DFT (PBE) run on PbBi in P-6m2 finished: average volume per atom = 32 A^3/atom